PBEsol0 predicts that Sb substituting for Se in Al2SeS in P-6m2 (under -2.25% of biaxial strain in the (0001) plane, 1 in 8) (remark: doubtful) has a calculated largest gap near EF of 0.418 eV, a net spin magnetic moment per cell of 0.000 μB and a largest atomic spin magnetic moment of 0.000 μB.